## LiSnBr3 in P21/m
MS2 results
calculated minimum direct band gap: 2.936 eV

## tetragonal AgRuSrP in P4/nmm, no. 129, neutral Va_Sr defect, 32-site supercell, all Δμ = 0 relative to the elemental phases
DFT-HSE06 results
remark: doubtful: it includes the strain energy of another functional's geometry
defect formation energy: 2.36 eV

## orthorhombic MoNbS4 in Pmmn, no. 59, sheet, number of layers: 1
MS-PBEl results
work function φ: 6.02 eV

## monoclinic Ge2Sb4STe7 in Pm, no. 6
DFT-HSE06 results
calculated energy band gap: 0.52 eV

## rhombohedral NbTiHf2N4 in R3m, no. 160
MACE-MPA-0 (machine-learned potential) results
C44: 158.5 GPa
Hill-averaged Poisson ratio: 0.302
polycrystalline longitudinal sound velocity: 6.544 km s⁻¹
polycrystalline shear wave velocity: 3.486 km s⁻¹
θD^el: 521.6 K

## triclinic MgGeF4 in P1, no. 1, sheet, number of layers: 1
DFT-HSE06 results
calculated minimum direct band gap: 6.742 eV

## monoclinic RuSeTe in P21/c, no. 14, (100) surface, 12.3-Å-thick slab
LAK results
ionization energy: 4.80 eV

## tetragonal SnHf2 in I4/mmm, no. 139, (001) surface, 19.2-Å-thick slab
r2SCAN+rVV10 results
work function φ: 4.03 eV

## monoclinic GaPtLa2 in P21/m, no. 11, (010) surface, 10.8-Å-thick slab
DFT-PBEsol results
work function φ: 3.16 eV

## cubic HgBaNaSb in F-43m, no. 216
DFT-HSE06 results
calculated widest band gap in the vicinity of the Fermi level: 1.227 eV
calculated energy of the lowest unoccupied state relative to the highest occupied state: 1.227 eV

## trigonal Cr2Ta4C3 in P3m1, no. 156, Hf_Ta defect (site 4 of 4), 1 out of 16
GAM results
remark: doubtful: it includes the strain energy of another functional's geometry
ΔE_sub: 0.39 eV

## tetragonal InTl4Br5 in I4/m, no. 87
SCAN+rVV10 results
CBM effective mass: 0.33 m_e